r2SCAN+rVV10 gives Ru(0001) in contact with HfSiO4(101) (remark: this method failed a lab check: a work of adhesion's change between two substrates) an interface separation energy of 1.39 J/m², an adhesion energy W_ad (capped at twice the metal's surface energy) of 1.39 J/m² and a wetting angle of 125 deg.
r2SCAN+rVV10 with HSE06 band edges predicts that cubic Fe3Si(110) on cubic La2Zr2O7(110) (remark: this method failed a lab check: a barrier's change between two metals on one substrate) has an n-type barrier height of 1.75 eV and a p-type barrier height of 3.80 eV.
r2SCAN+rVV10 with HSE06 band edges gives orthorhombic HfSi(110) on tetragonal AgAuF4(110) (remark: this method failed a lab check: a barrier's change between two metals on one substrate) an n-type barrier height of 1.20 eV and a p-type barrier height of 1.10 eV.
DFT-HSE06 predicts that Si0.75Ge0.25 on (001) Si with Al substitution for either Ge or Si at the interface (1.69×10¹⁴ per cm²) (remark: the alloy is an ordered stand-in) has a dopant segregation energy (interface minus Si bulk) of -0.19 eV, a segregation energy E_seg from the Si0.75Ge0.25 interior of 0.04 eV and a partition energy ΔE_part (Si0.75Ge0.25 − Si) of -0.23 eV.
HSE06 + spin-orbit coupling predicts that the InAlP (In content 50%)/GaAsP (P content 31.25%) heterojunction, (001) orientation, at the in-plane lattice constant of GaAs has a conduction band offset ΔE_c (positive if lower in In0.5Al0.5P) of 0.024 eV, a valence band offset ΔE_v (positive if lower in GaAs0.6875P0.3125) of -0.674 eV, a calculated bandgap of In0.5Al0.5P of 2.199 eV and a calculated bandgap of GaAs0.6875P0.3125 of 1.550 eV.
r2SCAN+rVV10 gives tetragonal SrNb4O6(001) on tetragonal InPS4(100) (remark: this method failed a lab check: work of separation) a work of separation per unit area of 1.24 J/m².
r2SCAN+rVV10 gives Fd-3m TiW(110) [bcc (110)] on P212121 Ag2SiO3(011) (remark: this method failed a lab check: work of separation) a work of separation per unit area of 3.26 J/m².
r2SCAN+rVV10 predicts that cubic In2O3(100) on monoclinic TiS3(001) has a work of separation per unit area of 0.34 J/m², a shortest nearest-neighbor distance across the interface of 1.56 angstrom and an interface dipole Δ of 0.45 eV.
HSE06 + spin-orbit coupling gives the In0.25Ga0.75As0.3125P0.6875/AlAs heterojunction, (001) orientation, at the in-plane lattice constant of AlAs0.8125P0.1875 a conduction band offset ΔE_c (positive if lower in In0.25Ga0.75As0.3125P0.6875) of -0.090 eV, a valence band offset ΔE_v (positive if lower in AlAs) of 0.268 eV, a calculated bandgap of In0.25Ga0.75As0.3125P0.6875 of 1.758 eV and a calculated bandgap of AlAs of 1.936 eV.
r2SCAN+rVV10 gives I4/mcm Ta2Ni(211) on R-3m B6P(10-11) (remark: this method failed a lab check: work of separation) a work of separation per unit area of 4.47 J/m².
r2SCAN+rVV10 gives cubic Ta(110) on W(110) (Pm-3n) a work of separation per unit area of 5.68 J/m², a shortest nearest-neighbor distance across the interface of 2.59 angstrom and a contact potential of 0.73 eV.
r2SCAN+rVV10 with HSE06 band edges gives orthorhombic Ca2Ge(001) deposited on tetragonal Ba2HfS4(001) a valence band offset ΔE_v (positive if lower in Ba2HfS4) of 2.27 eV and a conduction band offset ΔE_c (positive if lower in Ba2HfS4) of 1.34 eV.
DFT-r2SCAN predicts that crystalline PtW on amorphous HfO2 with 2 O/nm² between them (remark: a learned potential made the glass; this method failed its lab check) has an EWF of 4.663 eV.
DFT-r2SCAN gives a W3Al/a-SiO2 stack (remark: a learned potential made the glass) an EWF of 4.249 eV and a work function Φ of the detached electrode of 4.235 eV.
r2SCAN+rVV10 with HSE06 band edges predicts that cubic GaAs(110) deposited on tetragonal CdSnP2(110) (remark: not checked against measurements) has a valence band offset ΔE_v (positive if lower in CdSnP2) of 0.35 eV and a conduction band offset ΔE_c (positive if lower in CdSnP2) of 0.46 eV.
r2SCAN with HSE06 band edges predicts that GdSi/CdZnTe2(001) (remark: this method failed a lab check: a barrier's change between two contacts on one III–V crystal; this method failed a lab check: a barrier's change between two nitrides or other such compounds on Si or Ge; 4f levels left out) has an n-type barrier height of 0.44 eV and a p-type barrier height of 1.04 eV.
HSE06 + spin-orbit coupling predicts that the InGaP (In content 81.25%)/InAlAs (In content 31.25%) heterojunction, (001) orientation, at the in-plane lattice constant of In0.8125Ga0.1875P has a conduction band offset ΔE_c (positive if lower in In0.8125Ga0.1875P) of 0.457 eV, a valence band offset ΔE_v (positive if lower in In0.3125Al0.6875As) of -0.109 eV, a calculated bandgap of In0.8125Ga0.1875P of 1.527 eV and a calculated bandgap of In0.3125Al0.6875As of 1.875 eV.
r2SCAN with HSE06 band edges predicts that Pd2Ge/InP(001) (remark: this method failed a lab check: a barrier's change between two contacts on one III–V crystal; this method failed a lab check: a barrier's change between two nitrides or other such compounds on Si or Ge) has an n-type barrier height of 0.45 eV and a p-type barrier height of 0.89 eV.
r2SCAN+rVV10 with HSE06 band edges predicts that cubic CoSi(110) on monoclinic TiS3(001) (remark: this method failed a lab check: a barrier's change between two metals on one substrate) has an n-type barrier height of 0.21 eV and a p-type barrier height of 0.87 eV.
HSE06 + spin-orbit coupling predicts that the InGaP (In content 31.25%)/In0.4375Al0.5Ga0.0625P heterojunction, (001) orientation, at the in-plane lattice constant of GaAs has a conduction band offset ΔE_c (positive if lower in In0.3125Ga0.6875P) of -0.135 eV, a valence band offset ΔE_v (positive if lower in In0.4375Al0.5Ga0.0625P) of 0.340 eV, a calculated bandgap of In0.3125Ga0.6875P of 1.960 eV and a calculated bandgap of In0.4375Al0.5Ga0.0625P of 2.164 eV.
r2SCAN+rVV10 with HSE06 band edges gives Ta(110) in contact with corundum-type Al2O3(11−20) an n-type barrier height of 2.93 eV.
r2SCAN+rVV10 predicts that tetragonal AgInTe2(001) on cubic CdTe(100), fit 2 has a work of separation per unit interface area of 1.37 J/m², a distance between the closest film and substrate atoms of 2.79 angstrom and an interface dipole Δ of -0.13 eV.
r2SCAN+rVV10 predicts that Sb(0001) in contact with La2SiO5(−101) (remark: this method failed a lab check: a work of adhesion's change between two substrates) has an interface separation energy of 0.35 J/m², an adhesion energy W_ad (capped at twice the metal's surface energy) of 0.35 J/m² and a wetting angle of 80 deg.
r2SCAN+rVV10 with HSE06 band edges gives cubic CaF2(110) deposited on cubic Dy2O3(110) (remark: 4f levels left out) a valence band offset ΔE_v (positive if lower in Dy2O3) of -3.10 eV and a conduction band offset ΔE_c (positive if lower in Dy2O3) of 0.90 eV.
r2SCAN+rVV10 gives trigonal BaSb2O6(10-12) on triclinic HfZrO4(001) [baddeleyite (001)] a work of separation per unit area of 1.61 J/m², a shortest nearest-neighbor distance across the interface of 1.99 angstrom and an interface dipole Δ of 1.21 eV.
r2SCAN+rVV10 predicts that tetragonal Cu2ZnGeS4(110) on cubic YNiSb(110) has a work of separation per unit area of 1.70 J/m², a shortest nearest-neighbor distance across the interface of 2.32 angstrom and an interface dipole Δ of 1.56 eV.
r2SCAN with HSE06 band edges gives crystalline TaTi on amorphous Al2O3 with 7 O/nm² between them (remark: a learned potential made the glass; doubtful) a p-type barrier height of 4.534 eV.
r2SCAN+rVV10 with HSE06 band edges predicts that orthorhombic BiInO3(100) deposited on cubic ZnSe(110) has a valence band offset ΔE_v (positive if lower in ZnSe) of -1.66 eV.
r2SCAN+rVV10 predicts that orthorhombic FeAl3Si2(001) on hexagonal NbN(10-12) has a work of separation per unit area of 3.87 J/m², a shortest nearest-neighbor distance across the interface of 2.11 angstrom and a contact potential of 0.71 eV.
r2SCAN+rVV10 with HSE06 band edges predicts that cubic Rb2PbCl6(111) deposited on hexagonal MoTe2(0001) has a valence band offset ΔE_v (positive if lower in MoTe2) of -1.89 eV and a conduction band offset ΔE_c (positive if lower in MoTe2) of -0.82 eV.
r2SCAN+rVV10 with HSE06 band edges gives Fm-3m LuS(100) on Pnma CaTiO3(010) (remark: this method failed a lab check: a barrier's change between two metals on one substrate) an n-type barrier height of 0.16 eV and a p-type barrier height of 3.77 eV.
r2SCAN+rVV10 predicts that tetragonal ScPO4(110) on 4H SiC(11-20) has a work of separation per unit area of 1.20 J/m², a shortest nearest-neighbor distance across the interface of 1.80 angstrom and an interface dipole Δ of -1.05 eV.